{"formula": "SrCaPb₂O₆ (strontium calcium lead oxide)", "sg": "Pmc2₁", "xc": "r²SCAN", "atomic volume [Å³ per atom]": 14.2}
{"formula": "Ta4GaSi", "sg": "P4/mcc", "xc": "r²SCAN", "atomic volume [Å³ per atom]": 16.4}
{"formula": "FeIrBr₆ (iron iridium bromide)", "sg": "C2", "xc": "r²SCAN+U+rVV10", "atomic volume [Å³ per atom]": 26.8}
{"formula": "Ni₉O₁₀ (nickel oxide)", "sg": "P1̄", "xc": "r²SCAN", "atomic volume [Å³ per atom]": 9.3}